Computed values

compound  space group  system  theory  calculated lowest direct band-gap energy E$_{dir}$ [eV]
In$_3$As$_2$Sb  I-4m2, no. 119  (100) facet, 8.8 Å film  DFT (PBEsol)  0.659
MoSeTe  P-3m1, no. 164  atomically thin sheet, 2 layers  GLLB-SC  1.720
CdS (cadmium sulfide)  -  film with its surfaces parallel to the (11-20) planes, about 8 Å thick, with Te for the outermost S  DFT (PBE)  1.828
In$_2$BP$_2$As  I-4m2, no. 119  -  r2SCAN meta-GGA  0.207